Computed values

When Cu3Al (Pmmn) (stoichiometric crystal, with the a axis shorter than b) is calculated with PBEsol + transition-state theory with r2SCAN vibrations (remark: the same calculation in r2SCAN missed its lab check on diffusion in compounds; leaves out a mechanism that could be faster; a lower path may exist), the Arrhenius activation energy at 300 °C of the net-transport (not tracer) diffusivity of Cu (along a) is 1.93 eV, the log10 of the net-transport (not tracer) diffusivity of Cu in cm²/s at 100 °C (along a) is -27.5, the log10 of the net-transport (not tracer) diffusivity of Cu in cm²/s at 300 °C (along a) is -18.4 and the log10 of the net-transport (not tracer) diffusivity of Cu in cm²/s at 400 °C (along a) is -15.9.